DFT results

CuAl3As2Se2 in P-4m2, No. 115, Al vacancy, Wyckoff 1d, x = 0, y = 0, z = 0.5, most favourable chemical potentials for this defect by r2SCAN with HSE06 band edges -> ΔE_f(q = -3) with the Fermi energy at the VBM 5.46 eV